Computed values

Formula	Space group	Theory	n(0)	High-frequency relative permittivity	Real refractive index (589 nm)	Zero-frequency electronic birefringence Δn(0)	Birefringence at 589 nm	νd
CaO7Ta2Tl2	C2/m	r2SCAN+rVV10 shifted to the HSE06 gap	2.26	5.10	2.34	0.100	0.117	20